DFT results

Calculations on VNbO$_{4}$ (Pmn2$_{1}$) with SevenNet-l3i5 (machine-learned potential) yield an arithmetic mean of the Voigt and Reuss shear moduli of 59.13 GPa and a Young's modulus (Voigt–Reuss–Hill average) of 158.2 GPa.
Calculations on Ni$_{3}$Sb$_{4}$ (C2/m) with PET-OMat-S (machine-learned potential) yield an arithmetic mean of the Voigt and Reuss shear moduli of 28.50 GPa, a Young's modulus (Voigt–Reuss–Hill average) of 77.39 GPa, a Hill-averaged Poisson ratio of 0.358, a v$_{L}$ (polycrystal) of 3.930 km s⁻¹, a transverse acoustic velocity v$_{T}$ in polycrystalline form of 1.850 km s⁻¹ and a θ$_{D}$^el of 232.8 K.
Calculations on Fe$_{2}$Ni$_{3}$Al$_{5}$ (C2/m) with EAM (force field) yield an arithmetic mean of the Voigt and Reuss shear moduli of 29.60 GPa, a Young's modulus (Voigt–Reuss–Hill average) of 78.39 GPa, a Hill-averaged Poisson ratio of 0.324, a v$_{L}$ (polycrystal) of 4.662 km s⁻¹, a transverse acoustic velocity v$_{T}$ in polycrystalline form of 2.377 km s⁻¹ and a θ$_{D}$^el of 333.9 K.
Calculations on Sn$_{2}$PbMg$_{3}$Se$_{6}$ (C2/m) with PET-OMat-S (machine-learned potential) yield an arithmetic mean of the Voigt and Reuss shear moduli of 27.59 GPa, a Young's modulus (Voigt–Reuss–Hill average) of 70.86 GPa, a highest Γ-point phonon frequency of the simulation cell of 218.9 1/cm, a ΔE$_{mix}$ vs. R$\bar{3}$m PbMgSe$_{2}$ and R$\bar{3}$m SnMgSe$_{2}$ of 0.657 meV/atom, a Hill-averaged Poisson ratio of 0.284 and a v$_{L}$ (polycrystal) of 4.071 km s⁻¹.
Calculations on Mg$_{8}$SiGe$_{3}$ (Pm$\bar{3}$m) with GGA-PBE yield an arithmetic mean of the Voigt and Reuss shear moduli of 43.77 GPa, a Young's modulus (Voigt–Reuss–Hill average) of 102.4 GPa, a highest Γ-point phonon frequency of the simulation cell of 328.3 1/cm, a ΔE$_{mix}$ vs. Fm$\bar{3}$m Mg$_{2}$Ge and Fm$\bar{3}$m Mg$_{2}$Si of 0.150 meV/atom, a Hill-averaged Poisson ratio of 0.170 and a v$_{L}$ (polycrystal) of 6.279 km s⁻¹.
Calculations on zinc blende SiGe with GGA-PBEsol yield an arithmetic mean of the Voigt and Reuss shear moduli of 57.68 GPa, a Young's modulus (Voigt–Reuss–Hill average) of 140.0 GPa, an elastic constant C$_{11}$ of 138.8 GPa, an elastic constant C$_{12}$ of 52.71 GPa, an elastic constant C$_{44}$ of 70.14 GPa and a Hill-averaged Poisson ratio of 0.213.
With SevenNet-l3i5 (machine-learned potential), we obtain for Sn$_{3}$GeSi$_{2}$N$_{8}$ (Pm) an arithmetic mean of the Voigt and Reuss shear moduli of 49.12 GPa and a Young's modulus (Voigt–Reuss–Hill average) of 129.9 GPa.
Calculations on Fe2Pd3Pt3 (Fmm2) with SevenNet-l3i5 (machine-learned potential) yield an arithmetic mean of the Voigt and Reuss shear moduli of 47.68 GPa, a Young's modulus (Voigt–Reuss–Hill average) of 133.3 GPa, a highest Γ-point phonon frequency of the simulation cell of 220.7 1/cm and a ΔE$_{mix}$ vs. Pmmm FePd$_{3}$ and Pmmm FePt$_{3}$ of -16.79 meV/atom.
Calculations on CsSbO$_{3}$ (Pm$\bar{3}$m) with MACE-MPA-0 (machine-learned potential) yield an arithmetic mean of the Voigt and Reuss shear moduli of 71.45 GPa, a Young's modulus (Voigt–Reuss–Hill average) of 170.8 GPa, an elastic constant C$_{11}$ of 174.2 GPa, an elastic constant C$_{12}$ of 52.93 GPa, an elastic constant C$_{44}$ of 79.74 GPa and a Hill-averaged Poisson ratio of 0.195.
Calculations on LaYTaNbO8 (P2) with SevenNet-l3i5 (machine-learned potential) yield an arithmetic mean of the Voigt and Reuss shear moduli of 56.81 GPa, a Young's modulus (Voigt–Reuss–Hill average) of 148.8 GPa, a highest Γ-point phonon frequency of the simulation cell of 770.7 1/cm, a ΔE$_{mix}$ vs. P2 LaYTa$_{2}$O$_{8}$ and P2 LaYNb$_{2}$O$_{8}$ of -0.043 meV/atom, a Hill-averaged Poisson ratio of 0.309 and a v$_{L}$ (polycrystal) of 5.623 km s⁻¹.
With PET-OMAD-S (machine-learned potential), we obtain for Pt3CuAl4 (R3) an arithmetic mean of the Voigt and Reuss shear moduli of 60.52 GPa, a Young's modulus (Voigt–Reuss–Hill average) of 161.8 GPa, an elastic constant C$_{11}$ of 252.3 GPa, an elastic constant C$_{12}$ of 125.8 GPa, an elastic constant C$_{13}$ of 123.4 GPa and an elastic constant C$_{33}$ of 237.9 GPa.
With SevenNet-l3i5+D3(BJ) (machine-learned potential), we obtain for La$_{2}$YScO$_{6}$ (R3) an arithmetic mean of the Voigt and Reuss shear moduli of 57.49 GPa, a Young's modulus (Voigt–Reuss–Hill average) of 149.1 GPa, an elastic constant C$_{11}$ of 252.8 GPa, an elastic constant C$_{12}$ of 125.8 GPa, an elastic constant C$_{13}$ of 75.16 GPa and an elastic constant C$_{33}$ of 130.6 GPa.